Computed values

Crystal; Symmetry; Functional; Re εr at 633 nm wavelength; Imaginary part of the dielectric constant at a wavelength of 633 nm
ordered NbW0.5Mo0.5; No. 216; DFT (r2SCAN); -2.8; 24